DFT results

r2SCAN predicts that the (011) surface of Ag7Al3 (Amm2) has a surface energy of 1.00 J/m².